{"compound": "SrCaPtAg", "space_group": "F-43m", "method": "r2SCAN", "Sr 4d partial density of states at the Fermi level per eV per Sr atom": 0.84, "Ca 3d partial density of states at the Fermi level per eV per Ca atom": 0.52, "Pt 5d partial density of states at the Fermi level per eV per Pt atom": 0.13, "Ag 4d partial density of states at the Fermi level per eV per Ag atom": 0.021}
{"compound": "SrPO3F", "space_group": "P21/c", "method": "r2SCAN", "energy separation between the two highest valence bands [eV]": 0.00}
{"compound": "Sr3Au4Ga4", "space_group": "Immm", "method": "r2SCAN", "real relative permittivity (n² − k²) at 633 nm": -13, "imaginary part of the dielectric function at 633 nm": 14}
{"compound": "SrSnS2", "space_group": "Pmc21", "method": "r2SCAN+rVV10 shifted to the HSE06 gap", "real part of the refractive index for E ∥ a at 589 nm": 3.97, "refractive index for 589 nm light polarised parallel to the b-axis": 3.14, "refractive index at 589 nm for light polarized along c": 3.10}
{"compound": "Ta3MnRu2", "space_group": "Cmmm", "method": "r2SCAN", "electric field gradient Vzz at Mn [×10²¹ V/m²]": 1.98, "EFG asymmetry parameter η at the Mn site": 0.14, "abs(CQ) for Mn [MHz]": 15.8, "highest-frequency Mn NQR line [MHz]": 4.71}
{"compound": "Mn3NiP4", "space_group": "Pm", "method": "r2SCAN", "remark": "metallic, and in good metals electrons carry most of the heat", "K/G": 1.03, "longitudinal wave speed cL [km/s]": 6.60, "transverse elastic wave velocity vt [km/s]": 4.29, "mean sound speed [km/s]": 4.71, "Debye temperature θD [K]": 609, "minimal lattice thermal conductivity (k_min) [W/(m K)]": 1.6}
{"compound": "KCoScF6", "space_group": "P312", "method": "r2SCAN+U", "heat of formation [eV atom⁻¹]": -3.36}
{"compound": "La3ZnGa3Ge2", "space_group": "P-62m", "method": "r2SCAN", "ε2^inter(0.5 eV)": 41, "ε2^inter(0.75 eV)": 41, "ε2^inter(1 eV)": 63, "ε2^inter(1.25 eV)": 45, "ε2^inter(1.5 eV)": 32, "ε2^inter(2 eV)": 30}
{"compound": "SrLaCoMnO6", "space_group": "Cm", "method": "r2SCAN+U", "electron band mass [m₀]": 9.50}
{"compound": "SrBiTaO6", "space_group": "P-31c", "method": "r2SCAN", "heat of formation [eV atom⁻¹]": -2.33}
{"compound": "CsGdS4", "space_group": "P4/nbm", "method": "r2SCAN+rVV10", "me* (∥ ab) [m₀]": 0.51, "electron mass parallel to the c-axis [m₀]": 4.2}
{"compound": "Zr3GaAl3", "space_group": "C2/m", "method": "r2SCAN", "ε2^inter(3 eV)": 14, "ε2^inter(5 eV)": 12}
{"compound": "C30H34Co2N4O8", "space_group": "P-1", "method": "r2SCAN+rVV10", "net magnetization [Bohr magnetons per atom]": 0.04}
{"compound": "SrPtZn2", "space_group": "R-3m", "method": "r2SCAN", "abs(CQ) for Zn [MHz]": 29.6, "highest-frequency Zn NQR line [MHz]": 8.87}
{"compound": "DyHoCF2", "space_group": "P3m1", "method": "r2SCAN", "me* (∥ ab) [m₀]": 0.46, "electron mass parallel to the c-axis [m₀]": 0.85}
{"compound": "Cs3Tb2Br9", "space_group": "R-3c", "method": "r2SCAN+rVV10", "electric field gradient Vzz at Cs [×10²¹ V/m²]": -1.71, "EFG asymmetry parameter η at the Cs site": 0.16, "abs(CQ) for Cs [MHz]": 0.142, "highest-frequency Cs NQR line [MHz]": 0.030}